Computed values

| formula | space group | method | formation energy referenced to the I-42m phases of Cu2CdSiTe4 and Ag2CdSiTe4 [meV atom⁻¹] |
|---|---|---|---|
| CuAgCdSiTe4 | C2, no. 5 | HSE | 1.893 |